pyrochlore Lu2Ti2O7: theory against experiment

Lattice constant a: calculated: GGA-PBEsol 9.963 Å; r²SCAN 9.999 Å | expt.: 10.011 Å; 10.019 Å (cubic pyrochlore); 10.026 Å (X-ray diffraction)
Density: calculated: r2SCAN+rVV10 7.44 g/cm³; r²SCAN 7.41 g/cm³; HSE 7.42 g/cm³; r2SCANh 7.45 g/cm³; HSEsol 7.59 g/cm³; GGA-PBEsol 7.49 g/cm³; r2SCAN+U 7.39 g/cm³ | expt.: 7290 kg/m³, or 7.29 g/cm³